Within DFT-r2SCAN, tetragonal Zn₃Au₂Pt (space group P4/mmm) is found to have an electric field gradient (EFG) V_zz at platinum nuclei of 11.6 ×10²¹ V/m², an EFG asymmetry parameter η at the Pt site of 0.00, an electric field gradient (EFG) V_zz at gold nuclei of 8.97 ×10²¹ V/m², an EFG asymmetry parameter η at the Au site of 0.00, a magnitude of the Au quadrupole coupling constant of 119 MHz and a highest NQR transition frequency for Au of 59.3 MHz.
Within DFT-r2SCAN, Ni2RhIr2 (space group P-3m1) is found to have an electric field gradient (EFG) V_zz at iridium nuclei of 5.52 ×10²¹ V/m², an EFG asymmetry parameter η at the Ir site of 0.00, a magnitude of the Ir quadrupole coupling constant of 109 MHz and a highest NQR transition frequency for Ir of 54.4 MHz.